DFT results

compound	system	method	remark	result
gas-phase reaction AlMe2(NHiPr) → AlHMe2 + HN=CMe2	-	PBE0-D3(BJ)	not checked against measurements	298 K reaction enthalpy 179.9 kJ/mol; entropy of reaction, ΔS_rxn (T = 298 K, P = 1 bar) 173 J/(mol K)
gas-phase reaction CH3NC(CH3)NCO → CH3C(N)NCO + CH3	-	RPBE//PBE0-D3(BJ)	not checked against measurements	ΔHr(T = 298 K) 296.9 kJ/mol
gas-phase reaction As(NEt2)3 + NH3 → As(NH2)(NEt2)2 + HNEt2	-	CCSD(T)//PBE0-D3(BJ)	not checked against measurements	298 K reaction enthalpy 7.8 kJ/mol
gas-phase formation of SiH3SiH2I and HI from SiH2I2 and SiH4 by silylation	-	PBE0-D3(BJ)//ωB97X-D3(BJ)	not checked against measurements	ΔHr(T = 298 K) 67.5 kJ/mol
gas-phase reaction AlH2Cl → AlHCl + H	-	RPBE//PBE0-D3(BJ)	not checked against measurements	ΔHr(T = 298 K) 319.7 kJ/mol
the gas-phase reaction CH3CHO → CH3 + HCO	-	CCSD(T)//PBE0-D3(BJ)	-	ΔHr(T = 298 K) 349.4 kJ/mol
the gas-phase reaction TiCp2Cl2 + HF → TiCpFCl2 + CpH	-	ωB97M(2)//PBE0-D3(BJ)	not checked against measurements	298 K reaction enthalpy -23.0 kJ/mol
the gas-phase protolysis NbBr5 + HI → NbBr4I + HBr	-	PBE0-D3(BJ)//ωB97X-D3(BJ)	the same calculation in ωB97M-V missed its lab check on transition metals' reaction enthalpies	ΔHr(T = 298 K) 5.0 kJ/mol
gas-phase ligand exchange Pt(CH3)2(cod) + AlCl3 → Pt(CH3)(cod)Cl + Al(CH3)Cl2	cod: 1,5-cyclooctadiene	PBE0-D3(BJ)//ωB97X-D3(BJ)	not checked against measurements	ΔHr(T = 298 K) 12.8 kJ/mol
gas-phase reaction SnMe3(NHtBu) → SnMe3(NH2) + Me2C=CH2	-	CCSD(T)//PBE0-D3(BJ)	not checked against measurements	298 K reaction enthalpy 65.0 kJ/mol
Ir(acac)(CO) + HCl → IrH(acac)Cl(CO) (gas-phase oxidative addition)	acac: acetylacetonate	PW6B95-D3(BJ)//ωB97X-D3(BJ)	the same calculation in ωB97M-V missed its lab check on transition metals' reaction enthalpies	ΔHr(T = 298 K) -194.4 kJ/mol
gas-phase reaction Sn(tBu)(NMe2)3 + HF → Sn(tBu)F(NMe2)2 + HNMe2	-	PBE0-D3(BJ)	not checked against measurements	298 K reaction enthalpy -72.2 kJ/mol; entropy of reaction, ΔS_rxn (T = 298 K, P = 1 bar) 43 J/(mol K)
TaCl5 + Si2H6 → TaHCl4 + SiH3SiH2Cl (gas-phase ligand exchange)	-	PBE0-D3(BJ)//ωB97X-D3(BJ)	not checked against measurements	ΔHr(T = 298 K) 35.7 kJ/mol
gas-phase reaction ZrCl4 + H2S → ZrCl3(SH) + HCl	-	r2SCAN-D4//PBE0-D3(BJ)	not checked against measurements	298 K reaction enthalpy 64.7 kJ/mol
gas-phase reaction P(OtBu)3 + H2O → P(OH)(OtBu)2 + tBuOH	-	ωB97M(2)//PBE0-D3(BJ)	not checked against measurements	298 K reaction enthalpy 0.6 kJ/mol
gas-phase reaction dmbd → CH3C(CH2)C(CH2)CH2 + H	dmbd: 2,3-dimethylbutadiene	r2SCAN+rVV10//PBE0-D3(BJ)	not checked against measurements	ΔHr(T = 298 K) 355.8 kJ/mol
gas-phase reaction MoO2Br2 + C6H5OH → MoO(OC6H5)(OH)Br2	second reactant: a molecular model of a phenolic hydroxyl; surface modeled: an oxidised carbon mask, or a resist	PW6B95-D3(BJ)//ωB97X-D3(BJ)	not checked against measurements	ΔHr(T = 298 K) -27.3 kJ/mol
gas-phase reaction ZrF4 → ZrF3 + F	-	PBE0-D3(BJ)	not checked against measurements	ΔHr(T = 298 K) 638.2 kJ/mol; ΔS_reaction (T = 298 K, P = 1 bar) 148 J/(mol K)
gas-phase abstraction Ir(EtCp)(cod) + CH3 → Ir(cyclo[CH2CH2CHCHCH2CHCHCH])(EtCp) + CH4	cod: 1,5-cyclooctadiene	PW6B95-D3(BJ)//ωB97X-D3(BJ)	the same calculation in ωB97M-V missed its lab check on transition metals' reaction enthalpies	ΔHr(T = 298 K) -64.4 kJ/mol
gas-phase reaction AlH(CH3)I → Al(CH3) + HI	-	RPBE//PBE0-D3(BJ)	the same calculation in ωB97M-V missed its lab check	ΔHr(T = 298 K) 235.7 kJ/mol
gas-phase reaction SnMe3(NEt2) → SnMe3(NHEt) + C2H4	-	r2SCAN-D4//PBE0-D3(BJ)	not checked against measurements	298 K reaction enthalpy 80.1 kJ/mol
gas-phase ligand exchange SiHCl3 + Al(N(CH3)2)3 → SiCl3N(CH3)2 + AlH(N(CH3)2)2	-	r2SCAN-D4//ωB97X-D3(BJ)	not checked against measurements	ΔHr(T = 298 K) 3.0 kJ/mol
gas-phase reaction Sc(NMe2)3 + H2O → Sc(NMe2)2(OH) + HNMe2	-	CCSD(T)//PBE0-D3(BJ)	not checked against measurements; a structure keeps a stray imaginary mode	298 K reaction enthalpy -70.2 kJ/mol
the gas-phase reaction TaCl4(NiPr2) → TaCl4(NHiPr) + propene	-	ωB97M(2)//PBE0-D3(BJ)	not checked against measurements	298 K reaction enthalpy 74.2 kJ/mol